When a hafnium dopant on an yttrium site (8-fold site) in Mn5Si3-type Y5Si3 (1/20 substitution) is calculated with r2SCAN, the DOS within ~0.4 eV of EF is 0.597 states/eV per atom. When Al3GaO4 (C2) is calculated with HSE06 (remark: doubtful), the reciprocal of the direction-averaged inverse hole effective mass is 1.070 m0. We ran LDA on rhombohedral Ge4SSeTe2 (R3m) and found that its theoretical largest Eg near the Fermi energy is 0.320 eV and its theoretical electronic gap between occupied and empty levels is 0.320 eV. When neutral antisite selenium on the molybdenum sublattice (site 3 of 3) in orthorhombic Mo3ReS4Se4 (Pmm2) (24-atom cell, μi = μi(pure element)) is calculated with LDA (remark: doubtful: it includes the strain energy of another functional's geometry), the formation energy is 5.8 eV. When hexagonal Mg3PdAl3Sn2 (P-62m) is calculated with r2SCAN, the volume per atom is 20 A^3/atom. We ran r2SCAN+rVV10 on a selenium dopant on a platinum site in rhombohedral PtTe (R-3m) (1/14 substitution) (remark: doubtful) and found that its substitution energy is 1.2 eV. When a sheet of InAlSe3 (R3m) (1 layer) is calculated with r2SCAN+D3(BJ), the cleavage energy Ecl is 0.3 J m-2. We ran r2SCAN on a neutral hafnium monovacancy in tetragonal Hf2ZrInC (P4/mmm) (simulation box of 30 atoms) and found that its DOS within ~0.4 eV of EF is 0.473 states/eV per atom. When an iridium dopant on a rhodium site in tetragonal TiRhCo2 (P4/mmm) (1/8 substitution) is calculated with r2SCAN+rVV10, the DOS within ~0.4 eV of EF is 1.083 states/eV per atom. We ran HSE06 on the neutral tungsten self-interstitial in monoclinic W4STe7 (Pm) (simulation box of 24 atoms) and found that its theoretical electronic gap between occupied and empty levels is 0.038 eV. We ran PBEsol on trigonal BaTaSbO6 (P312) and found that its reciprocal of the direction-averaged inverse hole effective mass is 1.907 m0, its GH is 38.38 GPa, its aggregate Young's modulus Y (VRH) is 101.0 GPa, its Γ-point frequency of the computational cell's topmost phonon branch is 718.9 cm⁻¹, its mixing enthalpy with respect to P-31m BaTa2O6 and P-31m BaSb2O6 is 35.11 meV per atom and its ν (Hill average) is 0.316. When orthorhombic U2MoWB8 (Amm2) is calculated with LDA (remark: doubtful), the volume per atom is 10 A^3/atom. When the (110) surface of ZrTi4 (I4/m) (13.9 Å film) is calculated with optB88-vdW, the DOS within ~0.2 eV of EF is 1.556 states/eV per atom. We ran r2SCAN on a neutral Cu interstitial in HfTiSe3Te (P21/m) (24-atom cell) and found that its DOS within ~0.4 eV of EF is 0.414 states/eV per atom. We ran HSE03 on a neutral rhodium monovacancy in cubic ScHfRhZn (F-43m) (simulation box of 32 atoms) and found that its DOS within ~0.4 eV of EF is 0.536 states/eV per atom. When the (010) monoclinic Cu2HfS3 surface (P2_1/m) (3.6-Å-thick slab) is calculated with r2SCAN, the avg. NN distance rNN is 2.262 Å, the z_max − z_min of the slab's atomic positions is 2.745 Å and the shortest nearest-neighbor distance is 2.217 Å.